Crystal & Case & Theory & Remark & log10 γ (reaction probability per gas-phase collision with the surface, no blocking by the layer, 300 °C) \\
\hline
dissociation of adsorbed HCOOH into adsorbed HCO and adsorbed OH on Ru(10$\bar{1}$5) bearing 1.8 acetylacetonate ligands per nm² & 1.69 nm² cell, acac: acetylacetonate & harmonic transition-state theory on optB88-vdW//rev-vdW-DF2 & the same calculation in rev-vdW-DF2 missed its lab check on clean surfaces' barriers; any barrier to entering the layer is left out & 0.0 \\
the reaction HCOOH* → COOH* + H* on Mo(321) precovered with 2.7 CH2CHCH2 per nm² & 1.11 nm² cell & harmonic transition-state theory on r²SCAN+rVV10//rev-vdW-DF2 & the same calculation in rev-vdW-DF2 missed its lab check on clean surfaces' barriers; the barrier may be too high, as the path starts above the reactants' lowest state; any barrier to entering the layer is left out & 0.0 \\
reaction Ir(hfac)(CO)2* → Ir(hfac)(CO)* + CO* on Ir(111) precovered with 5.6 NH per nm² & 1.61 nm² cell, hfac: hexafluoroacetylacetonate & harmonic transition-state theory on RPBE//rev-vdW-DF2 & the layer has a lower arrangement that the search missed; the barrier may be too high, as the path starts above the reactants' lowest state; counts from the reactant's rearranged layer; the top may be too high, as its layer is in a higher form than the reactant's; the search may have missed a lower arrangement of the layer; may be too fast, as any rise to the separated fragments isn't counted & -9.0 \\